Q: What does harmonic transition-state theory on r²SCAN+rVV10//rev-vdW-DF2 give for cyclo[C(CH₃)(NCH₃)N(CH₃)Si](ads) → SiC(CH₃)(NCH₃)₂(ads) on Ru(101̄1) (remark: the same calculation in rev-vdW-DF2 missed its lab check on barriers; only an estimate, as no saddle converged; further bonds break past the saddle)?
A: The log₁₀ of the backward rate constant kb (s⁻¹) at 300 °C is -0.3.

Q: What does DFT (PBEsol) give for HfO₂:Si (Pca2₁, Si on 6.25% of cation sites) ((111) film, -2% biaxial strain, Hf₃₀Si₂O₆₄ SQS cell, single domain, axis 1 = long axis, axis 3 ∥ P (fluorite reference)) (remark: not checked against measurements)?
A: The stiffness tensor element c44 is 84 GPa, the stiffness tensor element c55 is 45 GPa and the stiffness tensor element c66 is 110 GPa.

Q: What does r²SCAN + spin-orbit coupling give for HfSb in Cmcm (r2SCAN structure, axes a < b < c)?
A: The G/A (ballistic) across (111) is 0.267 ×10¹⁵ S/m².

Q: What does r²SCAN on r²SCAN+rVV10 geometries give for a surface Cu atom (bonded to 9 Cu, and to F of the adsorbate; level with the adsorbate-free surface's top heavy atom; one of 6 alike) beside reacted SF6 (split into F3S (with no bond to the surface) and 3 × F (on Cu)) on bare Cu(111) (coverage 1.14 per nm²) (remark: other products may be lower)?
A: The Bader effective charge of copper in the ground state is 0.17 e and the QTAIM charge of Cu in the presence of the core hole, including the hole's charge is 0.66 e.

Q: What does RPBE ΔSCF on r²SCAN+rVV10 geometries give for a surface Ru atom (bonded to 6 Al and 4 Ru, and to C of the adsorbate; 0.1 Å above the adsorbate-free surface's top heavy atom; one of 2 alike) beside reacted tricarbonyl(2,3-dimethylbutadiene)ruthenium (split into C8H10O2Ru (on Al and Ru) and CO (on Ru)) on bare RuAl(110) surface (adsorbed at a surface density of 1.00 × 10¹⁴ per cm²) (remark: its lab check passed, but had no case like this; its calibration, in a metal, may not carry over; other products may be lower)?
A: The Ru 3d5/2 core-level binding energy relative to EF (calibrated against one experimental peak) is 278.73 eV.

Q: What does r²SCAN-D4//ωB97X-D3(BJ) give for O⁻ formation from gaseous CoOBr by electron-induced ion-pair dissociation, leaving CoBr⁺ (remark: not checked against measurements; an electronic state is unsure)?
A: The thermochemical reaction threshold ΔE(0 K) is 11.72 eV.

Q: What does HSE06 ΔSCF on r²SCAN geometries give for an O atom (of a hydroxyl; neighbours Zn at 2.10 Å (which has 4 O), In at 2.17 Å (5 O), In at 2.27 Å (5 O); H at 1.012 Å; 1.01 Å from the defect) at an O vacancy holding two H (charge +2; as one H on metal and a hydroxyl; the missing O was bonded to 3 In and 1 Zn; nearest metals Zn at 1.9 Å, In at 2.1 Å, In at 2.2 Å, In at 2.4 Å and In at 3.6 Å) in amorphous multicomponent oxide with In, Ga and Zn cations in a mole ratio of 4:1:1 (remark: a learned potential made the glass; without the cell's charged background, about 0.2 eV higher per unit of positive charge)?
A: The O 1s core-level shift (CLS) from the mean O binding energy in the pristine film is 1.29 eV.

Q: What does PBEsol ΔSCF on r²SCAN+rVV10 geometries give for an O atom (in CO2; bonded to C, and to Si of the surface) of reacted CO2 (turned into CH2NO2 (with NH2 from the slab, on Si)) on a-Si₃N₄ surface at coverages of 4.3 nm⁻² for NH₂ and 4.3 nm⁻² for NH (adsorbed at a surface density of 0.86 × 10¹⁴ per cm²) (remark: not checked against measurements; one small patch, and a learned potential made the glass; the surface is metastable, as it has a lower form; other products may be lower)?
A: The O 1s core-level shift (CLS) from the line of O bound to C in gas-phase CO₂ is -4.40 eV.